Calculated properties

surface-bound Br atom on Al-terminated Al3Ti(110) by rev-vdW-DF2 (remark: this method missed its lab check) → adsorption energy (negative if bound) -3.22 eV, formation energy (against HBr(g) and H2(g)) -1.54 eV
cyclo[C(CH2CH3)(O)CCHCHCH](ads) + O(ads) → cyclo[C(CH2CH3)(O)CCCHCH](ads) + OH(ads) on Ru(10-15) by optB88-vdW//rev-vdW-DF2 (remark: not checked against measurements) → reaction energy (each species adsorbed separately) 0.23 eV